First-principles data

Within r2SCAN+rVV10, monoclinic GaSbCl6 in P21/c is found to have a zz component of the Ga electric-field-gradient tensor in its principal axis system of -5.06 ×10²¹ V/m², a (Vxx − Vyy)/Vzz at the Ga site of 0.36, an absolute value of the nuclear quadrupole coupling constant of gallium of 20.9 MHz, a highest NQR transition frequency for Ga of 10.7 MHz, a zz component of the Sb electric-field-gradient tensor in its principal axis system of 31.8 ×10²¹ V/m² and a (Vxx − Vyy)/Vzz at the Sb site of 0.98. hexagonal Hf5Sn3S in P63/mcm was studied in DFT (r2SCAN), where its zz component of the Sn electric-field-gradient tensor in its principal axis system equals 12.2 ×10²¹ V/m², its (Vxx − Vyy)/Vzz at the Sn site equals 0.56, its zz component of the S electric-field-gradient tensor in its principal axis system equals -3.86 ×10²¹ V/m², its (Vxx − Vyy)/Vzz at the S site equals 0.00, its absolute value of the nuclear quadrupole coupling constant of sulfur equals 6.48 MHz and its highest NQR transition frequency for S equals 3.24 MHz. monoclinic Ni2InGe in P21/m was studied in DFT (r2SCAN), where its zz component of the Ni electric-field-gradient tensor in its principal axis system equals -3.03 ×10²¹ V/m², its (Vxx − Vyy)/Vzz at the Ni site equals 0.62, its absolute value of the nuclear quadrupole coupling constant of nickel equals 11.9 MHz, its highest NQR transition frequency for Ni equals 6.31 MHz, its zz component of the In electric-field-gradient tensor in its principal axis system equals 7.92 ×10²¹ V/m² and its (Vxx − Vyy)/Vzz at the In site equals 0.47. hexagonal ErRh3Si2 in P6/mmm was studied in DFT (r2SCAN), where its zz component of the Rh electric-field-gradient tensor in its principal axis system equals 5.15 ×10²¹ V/m², its (Vxx − Vyy)/Vzz at the Rh site equals 0.02, its zz component of the Si electric-field-gradient tensor in its principal axis system equals -4.18 ×10²¹ V/m² and its (Vxx − Vyy)/Vzz at the Si site equals 0.00. Within DFT (r2SCAN), orthorhombic Lu5Ni2In4 in Pbam is found to have a zz component of the Ni electric-field-gradient tensor in its principal axis system of 4.25 ×10²¹ V/m², a (Vxx − Vyy)/Vzz at the Ni site of 0.33, an absolute value of the nuclear quadrupole coupling constant of nickel of 16.6 MHz and a highest NQR transition frequency for Ni of 8.47 MHz. orthorhombic Co3Ni3Rh2 in Pmmn was studied in DFT (r2SCAN), where its zz component of the Rh electric-field-gradient tensor in its principal axis system equals -1.21 ×10²¹ V/m² and its (Vxx − Vyy)/Vzz at the Rh site equals 0.76. Within r2SCAN+rVV10, Ba4AlSb4 in P42/nmc is found to have a zz component of the Ba electric-field-gradient tensor in its principal axis system of -3.59 ×10²¹ V/m², a (Vxx − Vyy)/Vzz at the Ba site of 0.75, an absolute value of the nuclear quadrupole coupling constant of barium of 20.5 MHz, a highest NQR transition frequency for Ba of 11.2 MHz, a zz component of the Al electric-field-gradient tensor in its principal axis system of 0.29 ×10²¹ V/m² and a (Vxx − Vyy)/Vzz at the Al site of 0.00. Within DFT (r2SCAN), RbCu4S3 in P4/mmm is found to have a zz component of the Rb electric-field-gradient tensor in its principal axis system of -2.54 ×10²¹ V/m², a (Vxx − Vyy)/Vzz at the Rb site of 0.00, an absolute value of the nuclear quadrupole coupling constant of rubidium of 8.20 MHz, a highest NQR transition frequency for Rb of 4.10 MHz, a zz component of the Cu electric-field-gradient tensor in its principal axis system of -4.19 ×10²¹ V/m² and a (Vxx − Vyy)/Vzz at the Cu site of 0.21. Within DFT (r2SCAN), tetragonal SrLa2B18 in P4/mmm is found to have a zz component of the La electric-field-gradient tensor in its principal axis system of -0.07 ×10²¹ V/m², a (Vxx − Vyy)/Vzz at the La site of 0.00, an absolute value of the nuclear quadrupole coupling constant of lanthanum of 0.342 MHz and a highest NQR transition frequency for La of 0.073 MHz. Within DFT (r2SCAN), triclinic AuInSn in P-1 is found to have a zz component of the In electric-field-gradient tensor in its principal axis system of 9.03 ×10²¹ V/m², a (Vxx − Vyy)/Vzz at the In site of 0.79, an absolute value of the nuclear quadrupole coupling constant of indium of 169 MHz, a highest NQR transition frequency for In of 26.6 MHz, a zz component of the Sn electric-field-gradient tensor in its principal axis system of -3.64 ×10²¹ V/m² and a (Vxx − Vyy)/Vzz at the Sn site of 0.98. Within DFT (r2SCAN), SrNiIrSi2 in I-4m2 is found to have a zz component of the Sr electric-field-gradient tensor in its principal axis system of -3.75 ×10²¹ V/m², a (Vxx − Vyy)/Vzz at the Sr site of 0.00, an absolute value of the nuclear quadrupole coupling constant of strontium of 27.7 MHz, a highest NQR transition frequency for Sr of 4.61 MHz, a zz component of the Ni electric-field-gradient tensor in its principal axis system of -2.65 ×10²¹ V/m² and a (Vxx − Vyy)/Vzz at the Ni site of 0.00. Within DFT (r2SCAN), rhombohedral Ag6CrF12 in R-3 is found to have a zz component of the Ag electric-field-gradient tensor in its principal axis system of 4.38 ×10²¹ V/m², a (Vxx − Vyy)/Vzz at the Ag site of 0.39, a zz component of the Cr electric-field-gradient tensor in its principal axis system of 0.35 ×10²¹ V/m², a (Vxx − Vyy)/Vzz at the Cr site of 0.00, an absolute value of the nuclear quadrupole coupling constant of chromium of 1.28 MHz and a highest NQR transition frequency for Cr of 0.638 MHz. Within DFT (r2SCAN), In7GaO12 in C2/c is found to have a zz component of the Ga electric-field-gradient tensor in its principal axis system of 3.42 ×10²¹ V/m², a (Vxx − Vyy)/Vzz at the Ga site of 0.59, an absolute value of the nuclear quadrupole coupling constant of gallium of 14.1 MHz and a highest NQR transition frequency for Ga of 7.46 MHz. Within DFT (r2SCAN), orthorhombic YPdZn4 in Cmcm is found to have a zz component of the Y electric-field-gradient tensor in its principal axis system of -5.86 ×10²¹ V/m², a (Vxx − Vyy)/Vzz at the Y site of 0.90, a zz component of the Pd electric-field-gradient tensor in its principal axis system of -6.32 ×10²¹ V/m², a (Vxx − Vyy)/Vzz at the Pd site of 0.19, an absolute value of the nuclear quadrupole coupling constant of palladium of 101 MHz and a highest NQR transition frequency for Pd of 30.1 MHz. PuPdIn in P63/mmc was studied in DFT (r2SCAN), where its zz component of the Pd electric-field-gradient tensor in its principal axis system equals 4.70 ×10²¹ V/m², its (Vxx − Vyy)/Vzz at the Pd site equals 0.10, its absolute value of the nuclear quadrupole coupling constant of palladium equals 74.9 MHz, its highest NQR transition frequency for Pd equals 22.4 MHz, its zz component of the In electric-field-gradient tensor in its principal axis system equals 8.01 ×10²¹ V/m² and its (Vxx − Vyy)/Vzz at the In site equals 0.13. Pd6Cu2Sb in C2/m was studied in DFT (r2SCAN), where its zz component of the Cu electric-field-gradient tensor in its principal axis system equals 0.83 ×10²¹ V/m², its (Vxx − Vyy)/Vzz at the Cu site equals 0.25, its absolute value of the nuclear quadrupole coupling constant of copper equals 4.43 MHz, its highest NQR transition frequency for Cu equals 2.24 MHz, its zz component of the Sb electric-field-gradient tensor in its principal axis system equals -4.77 ×10²¹ V/m² and its (Vxx − Vyy)/Vzz at the Sb site equals 0.08. Within DFT (r2SCAN), tetragonal NiCu2Zn5 in I4/mmm is found to have a zz component of the Ni electric-field-gradient tensor in its principal axis system of 0.28 ×10²¹ V/m², a (Vxx − Vyy)/Vzz at the Ni site of 0.00, an absolute value of the nuclear quadrupole coupling constant of nickel of 1.09 MHz, a highest NQR transition frequency for Ni of 0.547 MHz, a zz component of the Cu electric-field-gradient tensor in its principal axis system of 1.79 ×10²¹ V/m² and a (Vxx − Vyy)/Vzz at the Cu site of 0.00. LaNiPd in Immm was studied in DFT (r2SCAN), where its zz component of the La electric-field-gradient tensor in its principal axis system equals -4.44 ×10²¹ V/m², its (Vxx − Vyy)/Vzz at the La site equals 0.01, its absolute value of the nuclear quadrupole coupling constant of lanthanum equals 22.1 MHz, its highest NQR transition frequency for La equals 4.74 MHz, its zz component of the Ni electric-field-gradient tensor in its principal axis system equals -1.11 ×10²¹ V/m² and its (Vxx − Vyy)/Vzz at the Ni site equals 0.19. Within r2SCAN+rVV10, triclinic C10H7F3N2O2S in P-1 is found to have a zz component of the S electric-field-gradient tensor in its principal axis system of -2.50 ×10²¹ V/m², a (Vxx − Vyy)/Vzz at the S site of 0.94, an absolute value of the nuclear quadrupole coupling constant of sulfur of 4.20 MHz and a highest NQR transition frequency for S of 2.39 MHz. Rh5Zn4Al in P4/mmm was studied in DFT (r2SCAN), where its zz component of the Al electric-field-gradient tensor in its principal axis system equals -0.07 ×10²¹ V/m², its (Vxx − Vyy)/Vzz at the Al site equals 0.00, its absolute value of the nuclear quadrupole coupling constant of aluminum equals 0.246 MHz and its highest NQR transition frequency for Al equals 0.074 MHz. monoclinic C10H12CuN6S2 in P21/c was studied in r2SCAN+rVV10, where its zz component of the Cu electric-field-gradient tensor in its principal axis system equals -8.00 ×10²¹ V/m², its (Vxx − Vyy)/Vzz at the Cu site equals 0.26, its absolute value of the nuclear quadrupole coupling constant of copper equals 42.6 MHz, its highest NQR transition frequency for Cu equals 21.5 MHz, its zz component of the S electric-field-gradient tensor in its principal axis system equals 20.2 ×10²¹ V/m² and its (Vxx − Vyy)/Vzz at the S site equals 0.04. Within r2SCAN+rVV10, monoclinic SnN2I2 in C2/m is found to have a zz component of the Sn electric-field-gradient tensor in its principal axis system of 0.51 ×10²¹ V/m², a (Vxx − Vyy)/Vzz at the Sn site of 0.11, a zz component of the N electric-field-gradient tensor in its principal axis system of -11.5 ×10²¹ V/m², a (Vxx − Vyy)/Vzz at the N site of 0.00, an absolute value of the nuclear quadrupole coupling constant of nitrogen of 5.68 MHz and a highest NQR transition frequency for N of 4.27 MHz. tetragonal LaFe2GeSi in I4mm was studied in DFT (r2SCAN), where its zz component of the Ge electric-field-gradient tensor in its principal axis system equals 7.32 ×10²¹ V/m², its (Vxx − Vyy)/Vzz at the Ge site equals 0.00, its absolute value of the nuclear quadrupole coupling constant of germanium equals 34.7 MHz, its highest NQR transition frequency for Ge equals 5.78 MHz, its zz component of the Si electric-field-gradient tensor in its principal axis system equals 3.67 ×10²¹ V/m² and its (Vxx − Vyy)/Vzz at the Si site equals 0.00. Within r2SCAN+rVV10, tetragonal Sr2Pd3PtBi4 in P-4m2 is found to have a zz component of the Sr electric-field-gradient tensor in its principal axis system of -0.26 ×10²¹ V/m², a (Vxx − Vyy)/Vzz at the Sr site of 0.71, an absolute value of the nuclear quadrupole coupling constant of strontium of 1.94 MHz and a highest NQR transition frequency for Sr of 0.309 MHz.